First-principles data

1. amorphous InZnO_x (In/Zn = 1/1), O atom (bonded to 3 In at 2.12 to 2.16 Å), defect-free, melt-quenched sample 7: r2SCAN with semicore states (remark: such values missed their lab check; a learned potential made the glass) C_Q(¹⁷O) 4.60 MHz
2. amorphous In2O3, O atom (bonded to 4 In at 2.12 to 2.40 Å), defect-free, quenched sample 7: LAK on r2SCAN geometries (remark: such values missed their lab check; a learned potential made the glass) C_Q(¹⁷O) 3.23 MHz
3. amorphous In-Ga-Zn oxide (In:Ga:Zn = 1:2:1), O atom (bonded to 1 In and 2 Ga at 1.85 to 2.06 Å), defect-free, quenched sample 6: r2SCAN with semicore states (remark: such values missed their lab check; a learned potential made the glass) C_Q(¹⁷O) 5.86 MHz
4. amorphous In-Zn oxide (In:Zn = 1:3), O atom (bonded to 2 In and 1 Zn; 2.97 Å from the defect) at an O vacancy (charge +2; the missing O was bonded to 1 In and 3 Zn; nearest metals Zn at 2.2 Å, Zn at 2.4 Å, Zn at 2.4 Å, In at 2.6 Å and Zn at 3.1 Å): HSE06 on r2SCAN geometries (remark: such values missed their lab check; a learned potential made the glass; the sign means little, as η is near 1) C_Q(¹⁷O) 6.10 MHz
5. amorphous Ga-Zn oxide (Ga:Zn = 1:1), O atom (bonded to 1 Ga and 3 Zn; 3.60 Å from the defect) at an O vacancy holding one H (charge -1; as H on metal; the missing O was bonded to 2 Ga and 1 Zn; nearest metals Ga at 1.8 Å, Ga at 1.8 Å, Zn at 2.4 Å, Zn at 3.0 Å and Zn at 3.3 Å): LAK on r2SCAN geometries (remark: such values missed their lab check; a learned potential made the glass; metals trap two of the electrons) C_Q(¹⁷O) -2.86 MHz
6. amorphous InZnO_x (In/Zn = 5/1), O atom (bonded to 2 In and 2 Zn; to 1 In and 2 Zn without the defect; 3.96 Å from the defect) at an O vacancy holding one H (charge +1; as H on metal; the missing O was bonded to 4 In; nearest metals In at 2.0 Å, In at 2.3 Å, In at 2.5 Å, In at 2.9 Å and Zn at 3.4 Å): HSE06 on r2SCAN geometries (remark: such values missed their lab check; a learned potential made the glass) C_Q(¹⁷O) -1.59 MHz
7. amorphous phase of In-Ga-Zn-O with 1:4:1 cation stoichiometry, O atom (bonded to 3 Ga and 1 Zn; 2.39 Å from the defect) at an O vacancy holding two H (charge +2; as one H on metal and a hydroxyl; the missing O was bonded to 1 In, 1 Ga and 2 Zn; nearest metals Zn at 1.9 Å, Zn at 2.0 Å, Ga at 2.2 Å, In at 2.4 Å and Ga at 3.5 Å): r2SCAN (remark: such values missed their lab check; a learned potential made the glass; the structure isn't a minimum in HSE06) C_Q(¹⁷O) -1.38 MHz, ηQ 0.84
8. amorphous InZnO_x (In/Zn = 2/1), O atom (bonded to 2 In and 1 Zn; 3.63 Å from the defect) at an O vacancy holding one H (charge -1; as H on metal; the missing O was bonded to 3 In; nearest metals In at 1.7 Å, In at 2.3 Å, In at 2.5 Å, In at 3.0 Å and In at 3.0 Å): LAK on r2SCAN geometries (remark: such values missed their lab check; a learned potential made the glass; the structure isn't a minimum in HSE06; it may ionize in a larger cell; metals trap two of the electrons, and in HSE06 such forms are almost never as stable as charge +1) C_Q(¹⁷O) 5.41 MHz
9. amorphous In-Ga oxide (In:Ga = 3:1), O atom (bonded to 3 In; 3.23 Å from the defect) at an O vacancy (charge 0; the missing O was bonded to 4 In; nearest metals In at 1.5 Å, In at 2.2 Å, In at 2.2 Å, In at 2.5 Å and In at 3.7 Å): r2SCAN (remark: such values missed their lab check; a learned potential made the glass) C_Q(¹⁷O) 4.17 MHz, ηQ 0.20
10. amorphous phase of In-Ga-Zn-O with 2:1:3 cation stoichiometry, O atom (bonded to 2 In, 1 Ga and 1 Zn at 1.89 to 2.25 Å), defect-free, melt-quenched sample 4: LAK on r2SCAN geometries (remark: such values missed their lab check; a learned potential made the glass) C_Q(¹⁷O) -3.93 MHz
11. amorphous GaZnO_x (Ga/Zn = 1/2), O atom (bonded to 5 Zn; to 4 Zn without the defect; 2.90 Å from the defect) at interstitial H (charge -1; as H on metal; nearest metals Zn at 1.6 Å, Zn at 2.0 Å, Zn at 2.4 Å, Ga at 2.5 Å and Ga at 2.9 Å): LAK on r2SCAN geometries (remark: such values missed their lab check; a learned potential made the glass; usually not the lowest form at this charge; includes a lasting rearrangement of the glass) C_Q(¹⁷O) -1.08 MHz
12. amorphous In-Ga-Zn oxide (In:Ga:Zn = 3:1:1), O atom (bonded to 2 In and 1 Ga; 2.42 Å from the defect) at interstitial H (charge -1; as H on metal; nearest metals Zn at 1.6 Å, In at 2.0 Å, In at 2.7 Å, Ga at 3.1 Å and In at 3.4 Å): LAK on r2SCAN geometries (remark: such values missed their lab check; a learned potential made the glass; usually not the lowest form at this charge) C_Q(¹⁷O) 5.20 MHz